{"formula": "N6 Sn1 W2 Zr1", "sg": "P1", "xc": "r2SCAN+rVV10", "formation energy [eV/atom]": -0.58}
{"formula": "Ba3 Bi1 O4 Sn1", "sg": "Pmmn", "xc": "r²SCAN", "formation energy [eV/atom]": -2.16}
{"formula": "Al3 Ge1 Mn1", "sg": "R-3m", "xc": "r²SCAN", "formation energy [eV/atom]": 0.00}
{"formula": "Ga8 Si1", "sg": "P222₁", "xc": "r²SCAN", "formation energy [eV/atom]": 0.06}
{"formula": "Np1 Pd2 Sb1", "sg": "P2₁/m", "xc": "r2SCAN+rVV10", "formation energy [eV/atom]": -0.73}
{"formula": "Cs₃HSe₂O₈ phase III", "xc": "r²SCAN", "formation energy [eV/atom]": -1.39}
{"formula": "Pb2Ta2O7", "sg": "Ima2", "xc": "r²SCAN", "formation energy [eV/atom]": -2.50}
{"formula": "Ni3Cu3Te", "sg": "P63/mmc", "xc": "r²SCAN", "formation energy [eV/atom]": 0.18}
{"formula": "Na2 Pb1 Tc1", "sg": "R3m", "xc": "r²SCAN", "formation energy [eV/atom]": -0.13}
{"formula": "Cl11 Mo2 Ni2", "sg": "P-1", "xc": "r2SCAN+U+rVV10", "formation energy [eV/atom]": -1.08}
{"formula": "Ni1 Ti2 Zr1", "sg": "Cmcm", "xc": "r²SCAN", "formation energy [eV/atom]": -0.19}
{"formula": "Be4 Hg1 Se5", "sg": "C2", "xc": "r2SCAN+rVV10", "formation energy [eV/atom]": -0.76}